{"formula": "cubic Ge2MgSr3", "sg": "Pn-3m, no. 224", "xc": "PBEsol", "remark": "doubtful: the cell and its end members may not have kept one structure", "energy of mixing from Mg2Ge and Sr2Ge in the Fm-3m structure [meV/atom]": 83.41}